Calculated properties

According to SG4, Ga$_3$Al$_3$P$_2$As$_4$ (Pmm2, No. 25) (remark: doubtful: it includes the strain energy of another functional's geometry) has an energy of formation of -0.35 eV per atom.
At the r²SCAN level, a (110)-oriented Pd$_2$Cu$_2$Sn surface (C2/m, No. 12) (t$_{film}$ = 10.1 Å) shows a work function of 4.38 eV.
According to PET-MAD-S 1.6 (machine-learned potential), Pd2Si5GeP4 (P1) has an energy of formation of -0.25 eV per atom.
At the MS0 level, a neutral missing selenium atom (v$_\text{Se}$) in a sheet of Ta$_5$Se$_2$ (28-site supercell, μ_Se at the Se-rich limit) (remark: doubtful: it includes the strain energy of another functional's geometry) shows a defect formation energy of 2.36 eV.
At the r2SCAN+D3(BJ) level, a 2D form of V$_2$MoSe$_6$ (C2/m, No. 12) (1L) (remark: doubtful: the average over energy may be far from the value at the Fermi level itself, and can even change the other way) shows a density of states within about 0.2 eV of the Fermi level of 0.298 states/eV per atom.
At the GGA-PBEsol level, KHg$_4$BiAs$_2$ (P4mm, No. 99) shows a density of states within about 0.4 eV of the Fermi level of 0.374 states/eV per atom.
At the rSCAN level, a (100)-oriented Y$_2$VAsO$_8$ surface (I-4m2, No. 119) (t$_{film}$ = 10.6 Å) shows a computed smallest direct gap of 3.659 eV.
According to HISS, a (100)-oriented Ag$_7$Cu$_2$ surface (P-1, No. 2) (t$_{film}$ = 9.6 Å) (remark: doubtful: it includes the strain energy of another functional's geometry) has a surface energy of 1.05 J/m².
According to optPBE-vdW, Cs2NiCl5 (I4mm) has a hole mass (harmonic mean over directions) of 1.979 m_e and a largest spin moment on one atom of 0.668 μB.
According to vdW-DF-cx, a germanium-on-antimony substitution (Ge$_\text{Sb}$) (site 1 of 2) in SnSb$_4$Te$_7$ (P-3m1, No. 164) (1 out of 12) (remark: doubtful: it includes the strain energy of another functional's geometry) has a substitution energy of -0.04 eV.
According to HSE, a (010)-oriented Ag$_5$Al surface (Cmmm, No. 65) (t$_{film}$ = 18.1 Å) has a computed band gap of 0.00 eV.
At the MACE-MPA-0 (machine-learned potential) level, Ba$_2$GeO$_4$ (P2$_1$/m, No. 11) shows a volume of 19.0 Å³ per atom.
At the MACE-MPA-0 (machine-learned potential) level, the (001) surface of Ni8ZnSi2 (Immm) (10.6 Å film) shows a surface energy of 2.19 J/m².
According to HSE, a manganese-on-aluminum substitution (Mn$_\text{Al}$) (site 1 of 2) in SrAl$_4$O$_7$ (C2/c, No. 15) (1 out of 8) has a substitution energy of 3.85 eV.
At the r2SCAN+D4 level, neutral interstitial lithium (Li$_\text{i}$) in Ga$_3$Al$_5$N$_7$As (Cm, No. 8) (cell size N$_{atoms}$ = 32) shows a density of states within about 0.4 eV of the Fermi level of 0.075 states/eV per atom.
At the MS-PBEl level, a sheet of MoReSe4 (Pmmn) (1 layer) shows a density of states within about 0.2 eV of the Fermi level of 0.452 states/eV per atom.